{"formula": "CdInAsS", "sg": "R3m, no. 160", "xc": "WC", "ΔEf [eV per atom]": -0.42}
{"formula": "Ba2HfSe4", "sg": "I4/mmm", "case": "+1% biaxial strain in the (001) plane", "xc": "PET-OMAD-S+D3(BJ) (machine-learned potential)", "lowest optical-branch frequency at the BZ center (negative for an imaginary mode) [cm⁻¹]": 27.88}
{"formula": "TaZr2CN2", "sg": "I4mm, no. 107", "xc": "DFT-HSE06", "density of electronic states g(E) within roughly 0.2 eV on either side of the Fermi level [states/eV per atom]": 0.243}
{"formula": "InB2P2Sb", "sg": "P3m1, no. 156", "xc": "MS0", "ΔEf [eV per atom]": 0.21}
{"formula": "WZrS2Se2", "sg": "P3m1, no. 156", "case": "+1.6% biaxial strain in the (0001) plane", "xc": "rVV10", "calculated band-gap energy [eV]": 0.00}
{"formula": "Cu2SnSb", "sg": "R3m", "xc": "vdW-DF-cx", "remark": "doubtful: it includes the strain energy of another functional's geometry", "ΔEf [eV per atom]": 0.23}
{"formula": "Be2Cd2ZnHgS6", "sg": "Cm", "case": "+1.5% shear strain between [100] and [010]", "xc": "BEEF-vdW", "strain energy [meV atom⁻¹]": 0.245, "shear component of the stress tensor [GPa]": 0.245}
{"formula": "SrMgO2", "sg": "P4/nmm", "xc": "DFT-PBEsol", "lowest optical-branch frequency at the BZ center (negative for an imaginary mode) [cm⁻¹]": 63.61, "average high-frequency dielectric constant": 3.665, "static refractive index n(0) averaged over directions": 1.915, "birefringence Δn (ne − no)": 0.072}
{"formula": "TiMoS3Se", "sg": "P3m1, no. 156", "xc": "r2SCAN+D3(BJ)", "lowest optical-branch frequency at the BZ center (negative for an imaginary mode) [cm⁻¹]": 29.92}
{"formula": "BaHN", "sg": "Cmcm, no. 63", "xc": "MACE-MPA-0 (machine-learned potential)", "mean atomic volume [Å³/atom]": 18.7}
{"formula": "Ge8S3SeTe4", "sg": "R-3m, no. 166", "xc": "r2SCANh", "calculated Eg (direct) [eV]": 0.578}
{"formula": "MgLa2Ga3", "sg": "P4/mmm, no. 123", "xc": "DFT-r2SCAN", "elastic stiffness coefficient c33 [GPa]": 113.6, "elastic stiffness coefficient c44 [GPa]": 40.75, "polycrystalline Poisson's ratio ν (Hill average)": 0.291}